DFT results

We ran PET-OMat-S (machine-learned potential) on the (110) surface of Al$_{5}$CoRu$_{4}$ (P4/mmm, #123) (t$_{film}$ = 8.3 Å) and found that its surface energy per unit area is 2.09 J m⁻².

When the (0001) surface of RhPt2Al4 (R-3m) (13.7 Å film) is calculated with optB88-vdW (remark: doubtful: it includes the strain energy of another functional's geometry), the surface energy per unit area is 1.54 J m⁻².

When the (100) surface of Ga$_{6}$Mg$_{2}$Ba (Immm, #71) (t$_{film}$ = 6.5 Å) is calculated with PET-OMat-S (machine-learned potential), the surface energy per unit area is 0.60 J m⁻².

When the (11$\bar{2}$0) surface of SnZnNb$_{4}$C$_{2}$ (P$\bar{6}$m2, #187) (t$_{film}$ = 7.9 Å) is calculated with r2SCAN+D3(BJ), the surface energy per unit area is 2.57 J m⁻².

We ran DFT-PBEsol on the (010) surface of ordered BaSe$_{0.5}$Te$_{0.5}$ (Pmmn, #59) (t$_{film}$ = 10.2 Å) and found that its surface energy per unit area is 0.29 J m⁻².

We ran WC on the (010) surface of AgNiSr$_{3}$ (C2/m, #12) (t$_{film}$ = 8.2 Å) (remark: doubtful: it includes the strain energy of another functional's geometry) and found that its surface energy per unit area is 0.73 J m⁻².

When the (110) surface of In$_{3}$Ti$_{2}$ (P4/m, #83) (t$_{film}$ = 9.5 Å) is calculated with r2SCAN+SOC (remark: doubtful: it includes the strain energy of another functional's geometry), the surface energy per unit area is 1.32 J m⁻².

We ran DFT-PBEsol on the (010) surface of MoW$_{2}$Ta$_{3}$ (Cmmm, #65) (t$_{film}$ = 20.3 Å) and found that its surface energy per unit area is 3.06 J m⁻².

We ran DFT-PBEsol on the (11-20) surface of SrPtO3 (R-3) (5.5 Å film) and found that its surface energy per unit area is 1.05 J m⁻².

We ran MACE-MPA-0 (machine-learned potential) on the (101) surface of ZnIr$_{2}$Sc$_{3}$ (P4/mmm, #123) (t$_{film}$ = 6.1 Å) and found that its surface energy per unit area is 1.69 J m⁻².

We ran DFT-PBEsol on the (100) surface of TiGeO$_{4}$ (C2/m, #12) (t$_{film}$ = 4.7 Å) and found that its surface energy per unit area is 1.29 J m⁻².

We ran PET-MAD-S 1.6 (machine-learned potential) on the (100) surface of BiAu$_{5}$S$_{4}$ (P$\bar{1}$, #2) (t$_{film}$ = 4.0 Å) and found that its surface energy per unit area is 0.36 J m⁻².